| Compound | Symmetry | Case | Functional | Remark | Result |
|---|---|---|---|---|---|
| monoclinic Rb₂AlGaS₄ | C2 | - | PBEsol | doubtful: the cell may not be fully relaxed | CBM effective mass 0.39 m_e |
| Li6TeO6 | R-3 | - | LDA | - | mean high-frequency relative permittivity 2.841; zero-frequency electronic refractive index (directional average) 1.685; optical birefringence (extraordinary minus ordinary) -0.022 |
| orthorhombic Ge₂Si₂C | Imm2 | - | GFN1-xTB (tight binding) | - | average DOS within approximately ±0.2 eV of the Fermi level 0.106 states/eV per atom |
| orthorhombic Zr₃Sc₃Rh₄In₆ | Amm2 | pressurized to 8 GPa | WC | - | average DOS within approximately ±0.4 eV of the Fermi level 0.572 states/eV per atom |
| tetragonal LaAuIn₅ | P4/mmm | - | rev-vdW-DF2 | doubtful: it includes the strain energy of another functional's geometry | formation enthalpy -0.36 eV per atom |
| cubic MoNi₇ | Fm3̄m | -1.5% biaxial strain parallel to (001) | PBEsol | - | total magnetic moment per atom 0.17 μB per atom |
| monoclinic SrO₄ (strontium superoxide) | C2/c | - | SevenNet-l3i5 (machine-learned potential) | - | volume 12.8 Å³ per atom |
| orthorhombic ZrNiSi₃ | Cmmm | - | BEEF-vdW | - | volume 15.1 Å³ per atom |
| triclinic Co₃RuNi₄Si₄ | P1̄ | +2% biaxial strain parallel to (100) | optB88-vdW | - | average DOS within approximately ±0.4 eV of the Fermi level 0.819 states/eV per atom |
| LaSeO | Cmce | - | MACE-MPA-0 (machine-learned potential) | - | formation enthalpy -2.72 eV per atom |
| monoclinic Rb₂InGaAs₂O | Cm | pressurized to 4 GPa | HSE06 | - | theoretical electronic band gap 1.92 eV |
| Cu2AlGaSe4 | I-4 | - | r²SCAN | - | harmonic average of the effective mass of holes over crystal directions 0.346 m_e; median energy of optical transitions 5.031 eV |
| rhombohedral Nb₄GaC₂ | R3̄m | +2% uniaxial strain parallel to [112̄0] | r²SCAN | - | average DOS within approximately ±0.2 eV of the Fermi level 0.399 states/eV per atom; strain energy per atom 4.751 meV atom⁻¹; uniaxial stress σ (positive in tension) 5.276 GPa |
| Pb2STe | P4/mmm | - | r²SCAN | - | bulk modulus B0 48 GPa |
| hexagonal Xe (xenon) | P6₃/mmc | pressurized to 3 GPa | HSE06+D3 | - | CBM effective mass 0.32 m_e |
| monoclinic Mo₂ReSnS₈ | Pm | - | r²SCAN | - | average DOS within approximately ±0.4 eV of the Fermi level 0.272 states/eV per atom |